We ran HISS on the carbon–hydrogen complex (C_Ge–Hᵢ) in diamond-cubic Ge (Fd-3m) (total magnetic moment 1 μB for q = 0 and 0 μB for q = -1, metastable configuration at q = -1) and found that its configuration coordinate displacement ΔQ for the 0/-1 transition is 3.42 amu^½ Å and its maximum displacement of any atom between the q = 0 and q = -1 geometries is 0.29 Å. We ran DFT (PBEsol) on interstitial V in CoSi2 (Fm-3m) (remark: not checked against measurements) and found that its formation energy above that of the most favorable V site, at the Co-rich extreme where the formation energy of a native defect falls to zero is 0.00 eV, its formation energy above that of the most favorable V site, at the Si-rich extreme where the formation energy of a native defect falls to zero is 0.00 eV and its formation energy relative to the most stable V site, at the midpoint of the chemical potential range is 0.00 eV. When orthorhombic Au₇Rb₃ (Cmmm) (after r2SCAN structural relaxation, unit cell with a < c < b) is calculated with r2SCAN meta-GGA, the (ρ₀λ)_a, constant mean free path is 63.8 ×10⁻¹⁶ Ω m², the ρ₀λ product along b (constant mean free path approximation) is 51.9 ×10⁻¹⁶ Ω m², the ρλ along the c axis at constant λ is 19.6 ×10⁻¹⁶ Ω m² and the ratio λ/⟨σ⟩ of mean free path to direction-averaged conductivity (constant λ) is 34.9 ×10⁻¹⁶ Ω m². We ran scalar-relativistic MP2 on an isolated system of two neutral magnesium atoms (lowest-energy state found, zero impact parameter, as a function of c.m. collision energy) (remark: not checked against measurements) and found that its r_min at 1 eV is 2.453 Å, its r_min at 3 eV is 2.053 Å, its r_min at 10 eV is 1.500 Å, its r_min at 30 eV is 1.084 Å, its r_min at 100 eV is 0.796 Å and its r_min at 300 eV is 0.573 Å. We ran vdW-DF2 on HfI4 adsorbed on TiN(111), with a full layer of O in the places of the next N (coverage 1.08 per nm², intact) (remark: an idealized termination; at best metastable, as a reacted form is lower in r2SCAN+rVV10; a bond of the surface opens) and found that its shortest adsorbate–surface Hf–O distance is 2.04 Å. We ran transition-state theory on PBEsol with r2SCAN+rVV10's prefactor on a single Ir adatom on Cu(100) under 3% of biaxial tension (remark: not checked against measurements; the prefactor is assumed, and may be tenfold off) and found that its kex per path, adatom ↔ surface atom (T = 25 °C) is 2e+06 s⁻¹, its kex per path, adatom ↔ surface atom (T = 100 °C) is 3.5e+07 s⁻¹, its kex per path, adatom ↔ surface atom (T = 250 °C) is 9.1e+08 s⁻¹ and its kex per path, adatom ↔ surface atom (T = 400 °C) is 5.6e+09 s⁻¹. We ran r2SCAN ΔSCF on r2SCAN+rVV10 geometries on a surface Mo atom (bonded to 10 Mo, and to O of the adsorbate; 0.1 Å above the adsorbate-free surface's top heavy atom) beside intact adsorbed H2O on bare Mo(110) (coverage 0.89 per nm²) (remark: at best metastable, as a reacted form is lower) and found that its Mo 3d5/2 binding energy (referenced to the Fermi level, calibrated to one measured line) is 227.89 eV, its Mo 3d5/2 chemical shift referenced to the substrate's own Mo 3d5/2 line is -0.01 eV, its Mo 3d5/2 initial-state shift vs. the substrate line is 0.14 eV and its Mo 3d5/2 XPS shift due to final-state effects, measured from the substrate's own peak is -0.15 eV. We ran rev-vdW-DF2//r2SCAN+rVV10 on W(NtBu)2(NMe2)2 adsorbed on β-Si3N4(0001) with 6.0 OH and 6.0 NH per nm² (molecular adsorbate, areal density 0.67 nm⁻²) (remark: not checked against measurements; the surface is metastable, as it has a lower form) and found that its binding energy to the surface (negative if bound) is -0.88 eV. We ran ωB97M-V/SMD//B3LYP-D4 on the aqueous reaction Si(OH)2(OSiH3)(CH=CH2) + HF → SiF(OH)2(CH=CH2) + SiH3(OH) (undissociated solutes at 1 mol L⁻¹ in pure water, no explicit solvent molecules) (remark: checked against only a few measurements; the continuum hydrates HF too weakly) and found that its ΔrG(25 °C) is -32.1 kJ mol⁻¹ and its reaction energy (electronic, no ZPE or thermal corrections) is -26.3 kJ mol⁻¹. We ran r2SCAN+rVV10 on tetragonal P42/nmc ZrO₂ with Ti substituting 12.5% of the cations (zero external stress, random alloy modelled by one Zr₂₈Ti₄O₆₄ SQS) (remark: this method missed its lab check) and found that its mean static relative permittivity at constant strain is 49.7, its lowest principal low-frequency permittivity at constant strain, electronic plus ionic is 19.2, its middle principal static relative permittivity at fixed strain is 60.8 and its greatest principal value of the static relative permittivity tensor at zero strain change is 69.2. We ran rev-vdW-DF2 on HF(ads) on the mixed Si–Ti termination of C54-TiSi₂(131) (unit cell edges a < b < c) (remark: this method missed its lab check on binding energies) and found that its harmonic free energy of adsorption at 10 Pa and 200 °C is 0.20 eV, its harmonic free energy of adsorption at 10 Pa and 300 °C is 0.41 eV and its harmonic free energy of adsorption at 10 Pa and 400 °C is 0.63 eV. We ran PBEsol ΔSCF on r2SCAN+rVV10 geometries on an N atom (in C6H18HfN3; bonded to 2 C and Hf; one of 2 alike) of the adsorbed product of the step O-H* + Hf(NMe2)4 → O-Hf(NMe2)3* + HNMe2 on hydroxyl-terminated beta-Ga₂O₃ (010) surface carrying 5.8 OH/nm² at terminal sites and 5.8 OH/nm² at bridging sites (θ = 0.73 nm⁻²) (remark: its lab check passed, but had no case like this; the product may have lower forms) and found that its N 1s core-electron binding energy (CEBE) from the adsorbate-free substrate's vacuum level on a scale anchored to one measured line is 402.21 eV. When the Na + Te system (two neutral atoms in free space) (lowest unrestricted SCF solution located) is calculated with scalar-relativistic Hartree-Fock (remark: unlike r2SCAN's), the number of excess majority-spin electrons at a distance of 0.3 Å is 1. We ran r2SCAN with HSE06 band edges on arsenic incorporated on the carbon sublattice (As_C) in monoclinic B₄C (Cm) (Wyckoff 2a site, 6-fold coordinated by B, mean neighbour distance 1.74 Å) (remark: such peaks were too low in GaN; this method missed its lab check on levels) and found that its PL peak position for radiative hole capture by the -1 charge state is 2.37 eV. We ran DFT-LDA on wurtzite AlN with Y on 16.7% of the cation sites (stress-free, one quasi-random Al40Y8N48 cell) (remark: the same calculation in r2SCAN+rVV10 missed its lab check) and found that its basal-plane high-frequency permittivity ε∞,11, 3 ∥ c is 5.07 and its ε∞ parallel to c is 5.22. We ran scalar-relativistic r2SCAN on the Al + Kr system (two neutral atoms in free space) (lowest electronic state found, relative to the separated-atom limit) (remark: not checked against measurements) and found that its interatomic potential energy U(r) at r = 3 Å is 0.088 eV and its interatomic potential energy U(r) at r = 3.25 Å is 0.018 eV. When a single W atom on freestanding monolayer h-BN with a single B vacancy whose 3 rim atoms are exchanged for O is calculated with HSE06+rVV10 on r2SCAN+rVV10 geometries (remark: not checked against measurements; the top is a crossing of two electronic states; a trap on the path costs more to leave; assumes that the spin changes freely), the barrier to cross the sheet from its landing position is 2.35 eV. We ran LAK on r2SCAN geometries on an In atom (bonded to 5 O; 3.30 Å from the defect) at interstitial H (charge +1; as a hydroxyl; nearest metals Ga at 2.5 Å, In at 2.6 Å, In at 2.8 Å, Zn at 2.8 Å and Ga at 2.8 Å) in InGaZnO₄ in the amorphous state (remark: such values missed their lab check, which had only other elements; a learned potential made the glass) and found that its ¹¹⁵In NQCC (C_Q) is 225 MHz. When gaseous IrCl2(OH) (name: dichloro(hydroxo)iridium) is calculated with ωB97X-D3(BJ) (remark: a ground state's spin is unsure), the Ir–Cl interatomic distance (central atom to ligand) is 2.173 Å, the Ir-O internuclear distance is 1.816 Å, the angle between two Ir–Cl bonds is 112 degrees and the θ(Cl–Ir–O) is 121 degrees. We ran HSE06-D3(BJ)//r2SCAN+rVV10 on the reaction Zr* + 4 F* + SiH4(g) → Zr vacancy + ZrHF3(g) + SiH3F(g) at a top Zr atom (originally bonded to 6 F) on (100)-oriented β-ZrF₄ surface (1.54 nm² surface cell) (remark: r2SCAN+rVV10 missed its lab check on which materials etch) and found that its total reaction energy per atom removed is 4.16 eV. When EtCp adsorbed on Ni(111) is calculated with rev-vdW-DF2, the total net Bader charge summed over the adsorbate atoms is -0.29 e, the Δφ on adsorption at 0.85 nm² per adsorbate is -1.18 eV and the highest harmonic vibrational frequency of the adsorbate is 3085 cm-1. When oxygen vacancy with 2 incorporated hydrogen atoms near the interface of amorphous HfO₂ on amorphous InGaZnO₄ (in the amorphous HfO₂, 0.0 Å away from interface 1) is calculated with TASK (remark: one site in one model; shallow levels aren't counted; the passivant doesn't stay bonded at the defect; includes a wider rearrangement of the stack; its depth differs with its charge), the stable charge state q for any EF in the a-InGaZnO₄ gap is 4 e. We ran r2SCAN meta-GGA on an O atom (neighbours Ga at 1.83 Å (which has 3 O), Ga at 1.91 Å (5 O), Ga at 1.93 Å (5 O); 2.63 Å from the defect) at an O vacancy (charge +1; the missing O was bonded to 4 Ga; nearest metals Ga at 1.9 Å, Ga at 2.2 Å, Ga at 2.3 Å, Ga at 2.4 Å and Ga at 3.5 Å) in amorphous In-Ga-O with In:Ga = 1:5 (remark: not checked against measurements; a learned potential made the glass; it may ionize in a larger cell; this form is never the stable one in HSE06) and found that its oxygen-17 isotropic hyperfine coupling (HFC) is -76.0 MHz, its ¹⁷O hyperfine tensor eigenvalue closest to zero is -67.0 MHz, its intermediate-magnitude principal value of the ¹⁷O hyperfine tensor is -67.0 MHz and its largest-magnitude principal value of the ¹⁷O hyperfine tensor is -95.0 MHz. When an O atom (bonded to 3 Hf at 1.99 to 2.11 Å; 3.3 Å into the monoclinic HfO2(001) from the electrode's outer plane) in a stack of metal-insulator-metal stack of monoclinic (001) HfO₂ with (111) TiN electrodes is calculated with LAK ΔSCF on r2SCAN geometries (remark: atoms' shifts narrowly missed their lab check; one small model of the interface; the shift's zero is unsure by a few tenths of an eV), the O 1s core-level shift with respect to the mean binding energy 3–5.5 Å from the metal in m-HfO₂(001) is -0.16 eV.